Formula; Symmetry; Method; Remark; Formation energy per atom [eV atom⁻¹]
CoMnYGe2; I-4m2; MACE-MPA-0 (machine-learned potential); -; -0.55
Hf2WPt; P4/mmm; rSCAN; -; -0.59
PdS2Br6; P-1; r2SCAN+D3(BJ); -; -0.38
InAg2LaO2Se2; P4mm; SevenNet-0 (machine-learned potential); -; -1.32
Ru7Rh; Fm-3m; MACE-MPA-0 (machine-learned potential); -; 0.11
Pd3Au2AgIn2; R3m; DFT-HSE06; -; -0.44
In2PdBr4Cl2; I4/mmm; DFT (LDA); -; -0.88
Nb3P4; Immm; optB86b-vdW; -; -0.26
PbSi6C3Ge4; Cm; DFT-PBEsol; -; 0.17
ordered Sn0.5Ge0.5P; I-42d; r2SCAN-L; -; 0.17
MnN2O2; P-3m1; DFT-HSE06; doubtful: it includes the strain energy of another functional's geometry; -0.86
W3TaS7Te; P3m1; HSE06+D3(BJ); -; -0.93
Bi2YLa; P4/mmm; DFT (LDA); -; -1.01
Ga3Na4Ge; Pmm2; DFT-PBEsol; -; 0.00
Cu3TeS3F; R3m; DFT-PBEsol; -; -0.39
Hg2Pb3S5; I4/mmm; MACE-MPA-0 (machine-learned potential); -; -0.30
U2NBiS2; P-4m2; rVV10; -; -0.75
Ta6SiC2; P-6; DFT-HSE06; doubtful: it includes the strain energy of another functional's geometry; -0.25
Mg3Al3Si2TaO14; P321; WC; doubtful: it includes the strain energy of another functional's geometry; -2.83
Al4Co2CuRu; I4/mmm; RPA@r2SCAN; -; -0.49
Ta2TiScO8; P2; DFT-r2SCAN; -; -3.32
Sn3TaSe8; P-3m1; r2SCAN+rVV10; doubtful: it includes the strain energy of another functional's geometry; -0.52
LaCuAuGa2; I-4m2; PBEsol+D3(BJ); -; -0.55
W5AlTa4; P4/mmm; DFT-PBEsol; -; -0.03